{"compound": "HfSiC2", "space_group": "P-4m2", "system": "neutral Hf vacancy, 32-atom cell", "method": "HSE06", "theoretical largest energy gap near the Fermi level [eV]": 1.358, "theoretical energy gap between occupied and unoccupied states [eV]": 1.358}
{"compound": "Sb8Se3", "space_group": "C2/m, #12", "system": "neutral V_Sb defect (site 1 of 4), 44-atom cell", "method": "LDA", "N(E) within ~0.4 eV of E_F [states/eV per atom]": 0.244}
{"compound": "BaCu2P2", "space_group": "P4/nmm", "system": "(100) surface, 6.3 Å film", "method": "HSE06", "remark": "doubtful: it includes the strain energy of another functional's geometry", "surface energy γ [J m⁻²]": 0.73}
{"compound": "Ta2NbIn2Se6", "space_group": "C2", "method": "r²SCAN", "unit-cell edge length a [Å]": 10.49, "unit-cell edge length b [Å]": 6.056, "c [Å]": 8.996}
{"compound": "LuSbI6", "space_group": "C2, #5", "method": "rVV10", "bulk modulus [GPa]": 14}
{"compound": "IrNiO4", "system": "(010) film, about 12 Å thick ({110} on the underlying tetragonal axes), with S for the outermost O", "method": "r²SCAN", "theoretical electronic band gap [eV]": 0.00}
{"compound": "La3GeN(100)", "space_group": "P4/mbm, #127", "system": "3.5 Å film", "method": "HSE06", "N(E) within ~0.2 eV of E_F [states/eV per atom]": 1.239}
{"compound": "HfSb2", "space_group": "Pnnm", "system": "(010) surface, 3.7 Å film", "method": "SG4", "work function [eV]": 3.99}
{"compound": "Sr2CoTcO6", "space_group": "I4/m", "system": "(100) surface, 5.5 Å film", "method": "r²SCAN", "remark": "not the ground state", "largest local magnetic moment (spin contribution) [Bohr magnetons]": 2.442}
{"compound": "antiperovskite Sr3NSb", "space_group": "Pm-3m, #221", "method": "LDA", "volume [Å3/atom]": 26.1}
{"compound": "V3W3Mo2(100)", "space_group": "Immm, #71", "system": "4.6 Å film", "method": "HSE06", "work function [eV]": 4.18}
{"compound": "Sr3Lu4O9", "space_group": "R3, #146", "system": "Zr_Lu defect (site 3 of 4), 1 in 8", "method": "HSE06", "average nearest-neighbor distance at the 6-coordinate dopant site [Å]": 2.134, "lattice volume change on a per-atom basis [%]": -0.603}
{"compound": "MgCu2P2O8", "space_group": "P1", "method": "r²SCAN", "largest local magnetic moment (spin contribution) [Bohr magnetons]": 0.722}
{"compound": "ZrTiTe4", "space_group": "P2/m, #10", "system": "neutral Te_Ti defect, 24-atom cell, from the pure elements", "method": "MACE-MPA-0 (machine-learned potential)", "remark": "doubtful: it includes the strain energy of another functional's geometry", "E_f [eV]": 2.60}
{"compound": "Ga2Ge2O7", "space_group": "P21/c", "system": "Bi substituting for Ge, 1 in 8", "method": "r2SCAN+rVV10", "total magnetic moment per cell [Bohr magnetons]": 1, "largest local magnetic moment (spin contribution) [Bohr magnetons]": 0.261}
{"compound": "dinickel boride", "space_group": "Pnma, #62", "system": "neutral B_i defect, 24-atom cell, Ni-rich", "method": "HSE06", "remark": "doubtful: it includes the strain energy of another functional's geometry", "E_f [eV]": 0.94}
{"compound": "Ta2VO6", "space_group": "C2/m, #12", "method": "PBEsol", "remark": "doubtful: the gap is so narrow that the bands may be inverted", "m_e* [m0]": 1.12}
{"compound": "Ti3GeC", "space_group": "Cmcm, #63", "method": "HSE06", "remark": "doubtful: it includes the strain energy of another functional's geometry", "enthalpy of formation [eV per atom]": -0.89}
{"compound": "Y2AuAg3(110)", "space_group": "P4mm, #99", "system": "10.4 Å film", "method": "SOGGA", "work function [eV]": 3.62}
{"compound": "Hf4Te3SH4Br4", "space_group": "R3m, #160", "method": "PET-OMat-S+D3(BJ) (machine-learned potential)", "elastic tensor component C44 [GPa]": 9.79, "frequency of the highest optical mode at Γ in the computed cell [1/cm]": 1330, "excess enthalpy over a mechanical mixture of R3m HfSHBr and R3m HfTeHBr [meV atom⁻¹]": 4.232, "VRH Poisson's ratio": 0.252}
{"compound": "La4AgZn3", "space_group": "P4/mmm, #123", "system": "Pd_Ag defect, 1 in 4", "method": "r²SCAN", "N(E) within ~0.4 eV of E_F [states/eV per atom]": 0.897}
{"compound": "AgAsO3(10-11)", "space_group": "R-3, #148", "system": "12.4 Å film", "method": "LDA", "valence band maximum below the vacuum level [eV]": 6.73}
{"compound": "TiNi2Si6", "space_group": "P-3m1, #164", "system": "Hf_Ti defect, 1 in 4", "method": "r²SCAN", "energy of substitution [eV]": 0.07}
{"compound": "BaNi2Cu3", "space_group": "Cmcm, #63", "system": "Pd_Ni defect, 1 in 8", "method": "vdW-DF-cx", "N(E) within ~0.4 eV of E_F [states/eV per atom]": 0.725}